DFT results

Compound & Space group & Theory & Calculated electronic band gap [eV] & expt. \\
\hline
Ge₁₉Sb₄I₄ & P4̄3n, #218 & HSE & 1.70 & Ge19Sb4I4 (phase not stated): band gap 1.16 eV (298 K) \\